Crystal  System  Functional  Remark  Result
W (110), bare  reaction Ta(NMe2)5 → Ta(NMe2)4* + NMe2* (Ta(NMe2)5 = pentakis(dimethylamido)tantalum) at a full inhibitor layer of acetic acid (bound by AcOH → C2H3O2* + ½ H2; 7.4 per nm²), 1.48 nm² cell  optB88-vdW//r2SCAN+rVV10  not checked against measurements; a surface atom is drawn up, over an unknown barrier; from a constrained structure, not a true saddle; the inhibitors move aside, over an unknown barrier  transition-state energy (relative to the separated reactants) 6.65 eV; activation barrier (from the adsorbed state) 7.48 eV; shift of the transition-state energy by the inhibitor (inhibited less uninhibited surface, each at its best site) 8.59 eV
amorphous SiO2 with 4.1 OH per nm²  reaction [C2H3O2]* + Ru(PhEt)(Et-chd) → [C2H3O2]Ru(PhEt)* + Et-chd (Ru(PhEt)(Et-chd) = (1-ethyl-1,4-cyclohexadiene)(ethylbenzene)ruthenium) at a full inhibitor layer of acetic acid (bound by AcOH + OH* → C2H3O2* + H2O; 3.4 per nm²), 1.45 nm² cell  r2SCAN+rVV10  not checked against measurements; from a constrained structure, not a true saddle; one patch of a glass that a learned potential made; the products lie above the transition state; the slab has a lower form  transition-state energy (relative to the separated reactants) 1.48 eV
amorphous Si₃N₄ surface with 4.3 NH₂ nm⁻² and 4.3 NH nm⁻²  reaction [C6H4S]H* + RuO4 → [C6H4S]ORuO2(OH)* at a full inhibitor layer of benzenethiol (bound by PhSH + NH2* → C6H5S* + NH3; 3.4 per nm²), 1.16 nm² cell  r2SCAN+rVV10  not checked against measurements; its edge-sharing tetrahedra may be unusually reactive; one patch of a glass that a learned potential made; the slab has a lower form  transition-state energy (relative to the separated reactants) 0.39 eV; activation barrier (from the adsorbed state) 0.77 eV; reaction energy (from the separated reactants to the adsorbed products) -1.54 eV
Ru (0001), bare  reaction Hf(NEtMe)4 → C12H31HfN4* + H* (by C-H scission; Hf(NEtMe)4 = tetrakis(ethylmethylamido)hafnium) at a full inhibitor layer of butylphosphonic acid (bound by BuPO3H2 → PC4H10O3* + ½ H2; 5.7 per nm²), 1.57 nm² cell  r2SCAN+rVV10  not checked against measurements; a structure isn't fully relaxed; a surface atom is drawn up, over an unknown barrier; from a constrained structure, not a true saddle; its electronic state is in doubt; the inhibitors move aside, over an unknown barrier; the reference layer relaxed to a lower form  transition-state energy (relative to the separated reactants) 8.22 eV; activation barrier (from the adsorbed state) 8.89 eV; shift of the transition-state energy by the inhibitor (inhibited less uninhibited surface, each at its best site) 11.67 eV
OH-terminated amorphous Al₂O₃ (7.2 OH nm⁻²)  reaction [C8H17S]* + MoO2Cl2 → Cl* + [C8H17S]MoO2Cl at a full inhibitor layer of 1-octanethiol (bound by OctSH + OH* → C8H17S* + H2O; 4.5 per nm²), less one molecule per cell,, 1.11 nm² cell  rev-vdW-DF2//r2SCAN+rVV10  not checked against measurements; from a constrained structure, not a true saddle; one patch of a glass that a learned potential made; the slab has a lower form; the true top may be higher  transition-state energy (relative to the separated reactants) -0.28 eV; activation barrier (from the adsorbed state) 0.44 eV